First-principles data

* PrTeCl [P4/nmm], Cl vacancy: a hydrogen-like model (on r2SCAN+rVV10's band mass) (remark: a hydrogen-like estimate; 4f levels left out) depth of the deepest anion vacancy level from the nearest band edge (HSE06) 0.02 eV, HSE06 donor charge transition level below the conduction band minimum 0.02 eV